Simulation summary

HSE06 on r²SCAN geometries gives an In atom (bonded to 6 O at 2.11 to 2.57 Å) in amorphous InGaZnO4 (cooled at 3 K/ps) (defect-free, quenched sample 8) (remark: such values missed their lab check, which had only other elements; a learned potential made the glass) a quadrupole coupling C_Q of ¹¹⁵In of 213 MHz.

LAK on r²SCAN geometries gives an In atom (bonded to 6 O at 2.09 to 2.33 Å) in non-crystalline In–Ga–Zn oxide with [In]:[Ga]:[Zn] = 2:1:1 (defect-free, quenched sample 5) (remark: such values missed their lab check, which had only other elements; a learned potential made the glass) a quadrupole coupling C_Q of ¹¹⁵In of -241 MHz.

DFT (r2SCAN) predicts that an In atom (bonded to 5 O; 3.13 Å from the defect) at an O vacancy (charge 0; the missing O was bonded to 2 In and 1 Zn; nearest metals In at 1.7 Å, Zn at 2.0 Å, In at 2.2 Å, In at 3.1 Å and Zn at 3.8 Å) in amorphous In-Zn-O with In:Zn = 1:1 (remark: such values missed their lab check, which had only other elements; a learned potential made the glass) has a quadrupole coupling C_Q of ¹¹⁵In of -248 MHz and a field-gradient asymmetry η of 0.52.

LAK on r²SCAN geometries gives an In atom (with a share of the trapped electrons; neighbours O at 2.20, 2.21, 2.23 and 2.23 Å; nearest metal In at 2.99 Å; 1.8 Å from the defect) at an O vacancy (charge 0; the missing O was bonded to 4 In; nearest metals In at 1.8 Å, In at 2.2 Å, In at 2.3 Å, In at 2.5 Å and In at 3.7 Å) in non-crystalline In–Ga–Zn oxide with [In]:[Ga]:[Zn] = 5:1:3 (remark: such values missed their lab check, which had only other elements; a learned potential made the glass) a quadrupole coupling C_Q of ¹¹⁵In of -151 MHz and a field-gradient asymmetry η of 0.54.

HSE06 on r²SCAN geometries gives an In atom (bonded to 5 O; 2.82 Å from the defect) at interstitial H (charge -1; as H on metal; nearest metals In at 2.0 Å, In at 2.0 Å, In at 2.6 Å, In at 2.8 Å and In at 3.4 Å) in non-crystalline In2O3 (remark: such values missed their lab check, which had only other elements; a learned potential made the glass; usually not the lowest form at this charge) a quadrupole coupling C_Q of ¹¹⁵In of -309 MHz.

HSE06 on r²SCAN geometries predicts that an In atom (with a share of the trapped electrons; neighbours O at 2.08, 2.11, 2.24 and 2.27 Å; nearest metal In at 2.81 Å; 5.21 Å from the defect) at interstitial H (charge -1; as a hydroxyl; nearest metals In at 2.6 Å, In at 2.6 Å, Ga at 2.7 Å, Zn at 2.8 Å and In at 3.1 Å) in non-crystalline In–Ga–Zn oxide with [In]:[Ga]:[Zn] = 3:1:2 (remark: such values missed their lab check, which had only other elements; a learned potential made the glass; it may ionize in a larger cell; metals trap two of the electrons, and in HSE06 such forms are almost never as stable as charge +1) has a quadrupole coupling C_Q of ¹¹⁵In of 318 MHz and a field-gradient asymmetry η of 0.66.

DFT (r2SCAN) gives an In atom (bonded to 5 O; 3.92 Å from the defect) at an O vacancy holding two H (charge 0; as two H on metals; the missing O was bonded to 2 In and 2 Ga; nearest metals Ga at 2.1 Å, In at 2.1 Å, Ga at 2.2 Å, In at 2.5 Å and Ga at 3.3 Å) in amorphous In-Ga-O with In:Ga = 3:1 (remark: such values missed their lab check, which had only other elements; a learned potential made the glass) a quadrupole coupling C_Q of ¹¹⁵In of -298 MHz and a field-gradient asymmetry η of 0.58.

LAK on r²SCAN geometries gives an In atom (bonded to 5 O; 3.35 Å from the defect) at interstitial H (charge -1; as a hydroxyl; nearest metals In at 2.3 Å, Zn at 2.4 Å, In at 2.6 Å, In at 2.7 Å and In at 3.4 Å) in amorphous In-Ga-Zn oxide (In:Ga:Zn = 4:1:1) (remark: such values missed their lab check, which had only other elements; a learned potential made the glass; it may ionize in a larger cell; metals trap two of the electrons, and in HSE06 such forms are almost never as stable as charge +1; includes a lasting rearrangement of the glass) a quadrupole coupling C_Q of ¹¹⁵In of 430 MHz.

HSE06 on r²SCAN geometries predicts that an In atom (bonded to 6 O at 2.08 to 2.30 Å) in non-crystalline In–Ga–Zn oxide with [In]:[Ga]:[Zn] = 10:1:1 (defect-free, quenched sample 4) (remark: such values missed their lab check, which had only other elements; a learned potential made the glass; the sign means little, as η is near 1) has a quadrupole coupling C_Q of ¹¹⁵In of 140 MHz.